{"compound": "Ca3Au2Zn2P4", "space_group": "P-3m1", "method": "r2SCAN meta-GGA", "formation energy [eV/atom]": -0.92}
{"compound": "AgAlSnSe4", "space_group": "I-4", "method": "HSE06 hybrid DFT", "least vertical distance from the electrons' band to the next, near its edge, in HSE06, up to 5 eV [eV]": 1.69}
{"compound": "ScIn2(0 1 0) surface", "space_group": "Cmmm", "method": "r2SCAN meta-GGA", "surface energy [J/m2]": 0.94}
{"compound": "orthorhombic Cu8GeS6", "method": "HSE06 hybrid DFT", "theoretical band gap [eV]": 1.81}
{"compound": "Pr3Pd2Ge3", "space_group": "Cmcm", "method": "r2SCAN meta-GGA", "mean ε2 of the transitions between bands from 800 to 2500 nm": 29.6, "mean absorption of a small sphere in water from 700 to 1350 nm [μm² per μm³]": 6.7, "mean absorption of a small sphere in water from 400 to 700 nm [μm² per μm³]": 15.5}
{"compound": "MgSn2O3", "space_group": "Pnma", "method": "phonons at Γ and the response to a field (r²SCAN)", "static permittivity, as AMSET was given it": 16.2, "polar phonon's effective energy [meV]": 48}
{"compound": "Nd2NiO4", "space_group": "Cmce", "method": "r²SCAN+U", "shear modulus [GPa]": 75, "Young's modulus [GPa]": 193}
{"compound": "NbVO5", "space_group": "P4/n", "system": "temperature: 300", "method": "HSE06 hybrid DFT", "lattice thermal conductivity along c at 300 K by the Boltzmann equation in HSE06 [W/(m K)]": 2.68}
{"compound": "Ni2TiSi(10-12) surface", "space_group": "P6_3/mmc", "system": "no spin", "method": "r2SCAN meta-GGA", "surface energy [J/m2]": 2.46}
{"compound": "Y6C2N", "space_group": "C2/m", "method": "r²SCAN, from the Fermi surface", "mean plasma frequency [eV]": 2.61}
{"compound": "Mn2PdS4", "space_group": "Fd-3m", "method": "r2SCAN meta-GGA", "largest atomic moment [μB]": 3.41, "magnetisation [T]": 0.57, "size of the spin polarisation at Fermi level [%]": 77, "lead of parallel spins over the best other order [meV per magnetic atom]": 51}
{"compound": "Li5Ti8O16", "space_group": "P1", "method": "r²SCAN+rVV10", "formation energy [eV/atom]": -3.08}
{"compound": "Bi8S3", "space_group": "R-3m", "method": "r2SCAN meta-GGA", "shear modulus [GPa]": 15, "Young's modulus [GPa]": 38}
{"compound": "GeSi7", "space_group": "P-43m", "system": "gap: HSE06, wavelength: 589, thickness: 500", "method": "r²SCAN with independent particles and HSE06's gap", "spread of the onset of absorption between polarisations [eV]": 0.00, "absorption coefficient at 589 nm [per μm]": 0.27, "limiting solar efficiency of a film 500 nm thick [%]": 6.2, "electronic permittivity by independent particles": 11.31}
{"compound": "Mg30CdZnO32", "space_group": "P4/mmm", "method": "r²SCANh", "formation energy [eV/atom]": -2.88}
{"compound": "ditantalum nitride (Ta2N)", "space_group": "P-31m", "method": "r2SCAN meta-GGA", "density [g/cm³]": 15.68, "energy above competing phases [meV/atom]": -107, "cohesive energy [eV/atom]": 7.89, "states at Fermi level [per eV per atom]": 0.29, "observed": "Ta2N (P63/mmc): cohesive energy 7.98 eV per atom (atomization enthalpy at 298 K, thermochemical cycle); Ta2N (hexagonal, P63/mmc): density 15.86 g/cm³ (theoretical (X-ray) density)"}